formula	space group	case	functional	remark	result
Ti$_{2}$ZnN MAX phase	-	-	MACE-MPA-0 (machine-learned potential)	-	lowest optical phonon at the zone centre (negative if imaginary) 70.87 cm⁻¹
WPt	Pmma	-	HSEsol+SOC	-	volume 15 Å³/atom
ordered MgSe$_{0.25}$Te$_{0.75}$	R3m	-	LDA	doubtful: it includes the strain energy of another functional's geometry	energy of formation -0.9 eV/atom
Cd$_{2}$Zn$_{3}$SSe$_{4}$	R3m	-	Stillinger-Weber (force field)	-	lowest optical phonon at the zone centre (negative if imaginary) 40.58 cm⁻¹
NaLi$_{2}$BrI$_{2}$	I4/mmm	P = 3 GPa	r2SCAN+D3(BJ)	-	calculated smallest direct gap 5.374 eV
GaAlAsSb	Pmm2	-	r2SCAN	-	lattice constant a 4.184 Å; lattice constant b 4.189 Å; lattice constant c 5.918 Å; density 4.696 g/cm³; mean distance to the nearest neighbour 2.530 Å; shortest distance from As to its first shell of neighbours 2.494 Å
NaCoF$_{6}$	R$\bar{3}$	-	BLYP+SOC	-	largest spin moment on one atom 1.269 μB; largest orbital moment on one atom, in size 0.160 μB
Cu3AlS4	I-42m	+2.25% uniaxial strain along [001]	r2SCAN	-	volume 18 Å³/atom
Rb2PbCd2Se4	C2/m	-	HSE06	-	calculated band gap 2.0 eV
LiAlS$_{2}$	I$\bar{4}$2d	-	PBEsol	-	volume 20 Å³/atom
HgZnSSe	R3m	-0.5% biaxial strain in the (0001) plane	r2SCANh	-	calculated band gap 0.7 eV
Rh$_{2}$ZnIn	P4/mmm	+1% equibiaxial strain in (110)	PET-OMat-S (machine-learned potential)	without LO-TO splitting	top optical phonon 195 cm-1
GaAl$_{3}$N$_{3}$P	Cm	-3% equibiaxial strain in (010)	r2SCAN	without LO-TO splitting	top optical phonon 697 cm-1
In3AlAs4	Pm	on the lattice of In3AlSb4	r2SCAN	-	lowest optical phonon at the zone centre (negative if imaginary) 51.76 cm⁻¹
CaYB$_{2}$O$_{6}$	R$\bar{3}$	-	BLYP	doubtful: the average over energy may be far from the value at the Fermi level itself, and can even change the other way	density of states within about 0.2 eV of the Fermi level 0.744 states/eV per atom
In$_{3}$Al$_{2}$N$_{3}$As$_{2}$	R3m	P = 1.5 GPa	HISS	-	density of states within about 0.2 eV of the Fermi level 0.058 states/eV per atom
ordered AlP$_{0.5}$Sb$_{0.5}$	Pmc2$_{1}$	-	LDA	-	calculated smallest direct gap 0.750 eV
BaAuSi	Pmma	in the unit cell of SrAuSi	PBEsol	-	phonon-limited resistivity at 300 K 27 μΩ cm
VTeCl	C2/m	-	r2SCAN+D3(BJ)	-	shear modulus (Hill average) 23.19 GPa; Young's modulus (Hill average) 57.17 GPa; Poisson's ratio (Hill average) 0.233
ordered Sc$_{0.5}$In$_{0.5}$N	R$\bar{3}$m	+1.5% equibiaxial strain in (0001)	PBEsol	-	calculated smallest direct gap 1.498 eV
SrB2PtO6	R-3	-	PBEsol	-	static permittivity 9
ordered YSn$_{0.75}$Ge$_{0.25}$	Cm	-	r2SCAN	-	mean distance from Sn to its 9 nearest neighbours 3.134 Å; mean distance from Ge to its 9 nearest neighbours 3.117 Å
W$_{3}$Ta	Pm$\bar{3}$n	-	PET-OMAD-S (machine-learned potential)	-	energy of formation 0.1 eV/atom
VWB$_{2}$	Amm2	P = 10 GPa	PET-OMat-S (machine-learned potential)	-	lowest optical phonon at the zone centre (negative if imaginary) 236.9 cm⁻¹